compound; space group; case; method; remark; A_iso(³¹P) [MHz]; ³¹P dipolar HFC A_dip (A∥ = A_iso + 2A_dip) [MHz]
cubic gallium monophosphide; -; cadmium dopant on a gallium site adjacent to an oxygen dopant on a phosphorus site, charge -1, spin 1/2, about C3v symmetry, nucleus: P with 4 Ga at 2.36 to 2.40 Å, 2.4 Å from the atom with the most spin, mean of 6 alike; PBEsol on HSE06 geometries; "this charge is never the stable one; probably depends on the cell's size; the isotropic part lacks core polarization; in a test radical the isotropic part was over 25% off the all-electron value"; 49.5; 4.12
zinc-blende InP; F-43m; In on P's site, charge +1, spin 3/2, about Td symmetry, nucleus: P with 4 In at 2.55 to 2.56 Å, 8.38 Å from the atom with the most spin, mean of 12 alike; DFT-HSE06; the isotropic part lacks core polarization; 6.60; 1.70